First-principles data

Formula, Space group, System, Method, Result
akimotoite (MgSiO3), "R-3, rhombohedral", +3% biaxial strain in the (0001) plane, PBE, "energy relative to the unstrained cell 25.36 meV/atom; mean in-plane stress, positive in tension 14.30 GPa"
monoclinic ordered Sn0.25Si0.75O2, "P2/m, monoclinic", +0.75% uniaxial strain along [001], PET-OMAD-S (machine-learned potential), "energy relative to the unstrained cell 0.425 meV/atom; uniaxial stress, positive in tension 1.984 GPa"
monoclinic ordered Hg0.5Zn0.5S, "Cm, monoclinic", -0.75% biaxial strain in the (010) plane, Stillinger-Weber (force field), "energy relative to the unstrained cell 0.967 meV/atom; mean in-plane stress, positive in tension -0.913 GPa"
Ba3ZrTi2O9, Amm2, +1% biaxial strain in the (100) plane, PET-MAD-S 1.6+D3(BJ) (machine-learned potential), "energy relative to the unstrained cell 1.785 meV/atom; mean in-plane stress, positive in tension 2.001 GPa"
orthorhombic titanium vanadium niobium oxide TiV2NbO8, "Immm, orthorhombic", +0.75% shear strain between [100] and [001], SevenNet-0 (machine-learned potential), energy relative to the unstrained cell 0.130 meV/atom; shear stress 0.504 GPa
orthorhombic iron cobalt nickel boride FeCoNi2B2, "Fmm2, orthorhombic", "+2.4% uniaxial strain along [010], other dimensions held", SevenNet-l3i5 (machine-learned potential), "energy relative to the unstrained cell 6.243 meV/atom; uniaxial stress, positive in tension 9.097 GPa"
Cs2AgBiCl6 double perovskite, "Fm-3m, cubic", "-3.6% biaxial strain in the (111) plane, other dimensions held", CHGNet 0.3.0 (machine-learned potential), "energy relative to the unstrained cell 12.60 meV/atom; mean in-plane stress, positive in tension -1.940 GPa"
orthorhombic magnesium cobalt oxide MgCoO2, "Pmn2_1, orthorhombic", "+2% biaxial strain in the (010) plane, other dimensions held", rigid-ion Morse (force field), "energy relative to the unstrained cell 7.088 meV/atom; mean in-plane stress, positive in tension 4.541 GPa"